Computed values

According to r²SCAN+rVV10, a surface Co atom (bonded to 9 Co, and to C of the adsorbate; level with the adsorbate-free surface's top heavy atom) beside reacted thiophene (rearranged) on bare Co(0001) surface (surface coverage 1.19 nm⁻²) (remark: other products may be lower) has a smallest bonded Co–Co distance of 2.39 Å, a Co-Co bond length (max) of 2.52 Å and a cobalt–carbon bond distance to the adsorbate of 2.00 Å.